DFT results

Compound; Space group; System; Functional; Remark; Surface energy per unit area [J m⁻²]; expt.
alpha-quartz silicon(IV) oxide(0001) surface; -; 12.7 Å film; PBEsol+D3(BJ); doubtful: it includes the strain energy of another functional's geometry; 2.5; SiO2 (quartz, P3121): mean surface energy 0.78 J/m² (powder)
WMoGe2Si2; P4mm; (110) surface, 4.6 Å film; PBE; -; 1.8; -
IrPtSi2(100) surface; Pmn2_1; 7.1 Å film; rev-vdW-DF2; -; 2.2; -
SrPbTe2; R-3m; (11-20) surface, 4.7 Å film; PBEsol; doubtful: it includes the strain energy of another functional's geometry; 0.4; -
Si3CGe2(100) surface; I-4m2; 3.6 Å film; PBE; -; 0.7; -
PdNiSi2(010) surface; P2_1/m; 3.4 Å film; PET-OMat-S (machine-learned potential); -; 1.3; -
NiAsP(010) surface; Pca2_1; 5.6 Å film; MACE-MPA-0 (machine-learned potential); -; 0.6; -
Sn2CSi(11-20) surface; P3m1; 7.8 Å film; SevenNet-l3i5 (machine-learned potential); -; 0.6; -
RuAl2(110) surface; I4/mmm; 17.8 Å film; PBE; -; 1.7; -
Te; P3121; (0001) surface, 10.0 Å film; PBE; doubtful: it includes the strain energy of another functional's geometry; 0.3; -
tetragonal tungsten silicide(001) surface; I4/mmm; 7.8 Å film; optB88-vdW; doubtful: it includes the strain energy of another functional's geometry; 2.4; -
zinc metatitanate (ZnTiO3); Pna2_1; (010) facet, 7.6 Å film; PBE+U; doubtful: it includes the strain energy of another functional's geometry; 1.3; -
HfTiN2; Pmmn; (010) surface, 4.4 Å film; PBE; -; 1.4; -
alpha-tungsten monoboride(110) surface; I4_1/amd; 4.4 Å film; LDA; -; 2.9; -
Cd3S2Se(11-20) surface; P3m1; 6.4 Å film; PET-OMat-S (machine-learned potential); -; 0.3; -
Ti2SO(010) surface; Imm2; 9.2 Å film; SevenNet-0 (machine-learned potential); -; 1.2; -